Ag3Ir2 (space group R-3m); SevenNet-l3i5 (machine-learned potential); isotropic shear modulus μ (Hill approximation) 38.31 GPa; VRH Young's modulus 106.0 GPa; elastic constant C11 287.9 GPa; elastic constant C12 153.7 GPa; elastic constant C13 99.60 GPa; elastic constant C33 168.9 GPa
BiTl2YS4 (space group P2/m); SevenNet-0 (machine-learned potential); isotropic shear modulus μ (Hill approximation) 16.58 GPa; VRH Young's modulus 44.05 GPa; Poisson's ratio (Hill) 0.328; aggregate compressional wave velocity VP 3.198 km s⁻¹; transverse elastic wave velocity in the polycrystal 1.617 km s⁻¹; θD from elastic constants 179.2 K